At the PBEsol level, the (10-10) surface of GdPdAl (P-62m) (6.2 Å film) (remark: doubtful) shows a near-Fermi-level density of states (DOS, window half-width ≈ 0.2 eV) of 1.071 states/eV per atom.

At the HSE06 level, the Co4Ni5(100) surface (I4/mmm, #139) (3.7 Å film) shows a near-Fermi-level density of states (DOS, window half-width ≈ 0.2 eV) of 0.168 states/eV per atom, a spin polarization near the Fermi level of 46.93 % and a highest spin moment of any atom of 2.166 Bohr magnetons.

According to mBEEF, the TiNb2Ga2(100) surface (P4/mbm, #127) (13.6 Å film) has a near-Fermi-level density of states (DOS, window half-width ≈ 0.2 eV) of 0.930 states/eV per atom.

At the PBEsol level, the W3B(010) surface (Cmcm, #63) (4.6 Å film) shows a near-Fermi-level density of states (DOS, window half-width ≈ 0.2 eV) of 0.840 states/eV per atom.

At the HSE06 level, the (110) surface of Co5InAl4 (P4/mmm) (8.0 Å film) shows a near-Fermi-level density of states (DOS, window half-width ≈ 0.2 eV) of 0.333 states/eV per atom.

According to vdW-DF3-opt1, Sc3Pt2Al (Immm, #71) has a near-Fermi-level density of states (DOS, window half-width ≈ 0.2 eV) of 0.665 states/eV per atom.

According to optPBE-vdW, Y2ZrCo2 (Immm) has a near-Fermi-level density of states (DOS, window half-width ≈ 0.2 eV) of 0.894 states/eV per atom.

According to PBEsol, the (110) surface of ScCoPdAl (F-43m) (8.7 Å film) has a near-Fermi-level density of states (DOS, window half-width ≈ 0.2 eV) of 0.636 states/eV per atom and a highest spin moment of any atom of 0.055 Bohr magnetons.

According to HSE06, the (10-10) surface of Mg3Y3AuCu2 (P-62m) (6.4 Å film) has a near-Fermi-level density of states (DOS, window half-width ≈ 0.2 eV) of 0.779 states/eV per atom.

At the LDA level, the Sn5Se5S(100) surface (C2/m, #12) (18.3 Å film) shows a near-Fermi-level density of states (DOS, window half-width ≈ 0.2 eV) of 0.459 states/eV per atom.

According to PBEsol, the (10-11) surface of V6WO12 (R-3) (11.2 Å film) has a near-Fermi-level density of states (DOS, window half-width ≈ 0.2 eV) of 0.557 states/eV per atom, a spin polarization near the Fermi level of 85.99 % and a highest spin moment of any atom of 1.654 Bohr magnetons.

According to PBEsol, the PtCu2Al(100) surface (I-4m2, #119) (7.5 Å film) has a near-Fermi-level density of states (DOS, window half-width ≈ 0.2 eV) of 0.372 states/eV per atom.

According to rev-vdW-DF2, the ZrPt7Ge2(100) surface (I4/mmm, #139) (8.0 Å film) has a near-Fermi-level density of states (DOS, window half-width ≈ 0.2 eV) of 0.472 states/eV per atom.

At the r2SCAN level, MgLa2P2 (P4/mbm) shows a near-Fermi-level density of states (DOS, window half-width ≈ 0.2 eV) of 0.169 states/eV per atom.

At the TASK level, HfAgGe2 (P4/nmm, #129) shows a near-Fermi-level density of states (DOS, window half-width ≈ 0.2 eV) of 0.361 states/eV per atom.

At the HSE06 level, the W2B3(100) surface (Imm2, #44) (9.1 Å film) shows a near-Fermi-level density of states (DOS, window half-width ≈ 0.2 eV) of 0.225 states/eV per atom.

At the r2SCAN level, a film with its surfaces parallel to the (001) planes of ZrAuAl2 (about 13 Å thick (on the ordered crystal's own axes), with In for the outermost Al) shows a near-Fermi-level density of states (DOS, window half-width ≈ 0.2 eV) of 0.622 states/eV per atom.

At the LDA level, a film with its surfaces parallel to the (100) planes of Pd4Au4Ag (about 8 Å thick (on the ordered crystal's own axes), with Cu for the outermost Au) shows a near-Fermi-level density of states (DOS, window half-width ≈ 0.2 eV) of 0.898 states/eV per atom.

According to r2SCAN+SOC, the (10-10) surface of BaCa3Pd (P63/mmc) (7.0 Å film) (remark: doubtful) has a near-Fermi-level density of states (DOS, window half-width ≈ 0.2 eV) of 0.794 states/eV per atom.

According to LDA, a film with its surfaces parallel to the (101) planes of ScAgAs2 (about 11 Å thick (on the ordered crystal's own axes), with Pd for the outermost Ag) has a near-Fermi-level density of states (DOS, window half-width ≈ 0.2 eV) of 0.448 states/eV per atom.

At the PBEsol level, the CoPdNi2(110) surface (P4/mmm, #123) (7.3 Å film) shows a near-Fermi-level density of states (DOS, window half-width ≈ 0.2 eV) of 1.321 states/eV per atom, a spin polarization near the Fermi level of -68.47 % and a highest spin moment of any atom of 1.944 Bohr magnetons.

According to r2SCAN, the (010) surface of Sc3Ta2NbC6 (C2/m) (4.8 Å film) has a near-Fermi-level density of states (DOS, window half-width ≈ 0.2 eV) of 0.431 states/eV per atom.

At the optB88-vdW level, the (11-20) surface of BaPt2In (P63/mmc) (11.6 Å film) (remark: doubtful) shows a near-Fermi-level density of states (DOS, window half-width ≈ 0.2 eV) of 0.533 states/eV per atom.

At the LDA level, a film with its surfaces parallel to the (11-20) planes of Ti2O3 (about 8 Å thick, with Se for the outermost O) shows a near-Fermi-level density of states (DOS, window half-width ≈ 0.2 eV) of 0.543 states/eV per atom.

At the r2SCAN level, YNi2Al2 (I4/mmm, #139) shows a near-Fermi-level density of states (DOS, window half-width ≈ 0.2 eV) of 0.804 states/eV per atom.

At the r2SCAN level, the Zr4TiIn3(100) surface (I4/mmm, #139) (10.8 Å film) shows a near-Fermi-level density of states (DOS, window half-width ≈ 0.2 eV) of 0.943 states/eV per atom.

At the HSE06 level, a film with its surfaces parallel to the (10-10) planes of Pd6InBi2 (about 13 Å thick (on the ordered crystal's own axes), with Zn for the outermost Pd) shows a near-Fermi-level density of states (DOS, window half-width ≈ 0.2 eV) of 0.286 states/eV per atom.

At the HSE06 level, the ZrAgAl(11-20) surface (P-6m2, #187) (6.7 Å film) shows a near-Fermi-level density of states (DOS, window half-width ≈ 0.2 eV) of 0.560 states/eV per atom.

According to LDA, the VMo2CrN4(11-20) surface (P3m1, #156) (5.5 Å film) has a near-Fermi-level density of states (DOS, window half-width ≈ 0.2 eV) of 0.697 states/eV per atom.

At the LDA level, a film with its surfaces parallel to the (001) planes of Zn3In (about 8 Å thick, with Al for the outermost In) shows a near-Fermi-level density of states (DOS, window half-width ≈ 0.2 eV) of 0.347 states/eV per atom.

At the PBEsol level, a (100) film of V2MoAu (about 9 Å thick (on the ordered crystal's own axes), with Ag for the outermost Au) shows a near-Fermi-level density of states (DOS, window half-width ≈ 0.2 eV) of 0.855 states/eV per atom, a spin polarization near the Fermi level of 13.66 % and a highest spin moment of any atom of 1.887 Bohr magnetons.

At the rMS-RPBEl level, CaRh2B2 (Fddd) shows a near-Fermi-level density of states (DOS, window half-width ≈ 0.2 eV) of 0.183 states/eV per atom.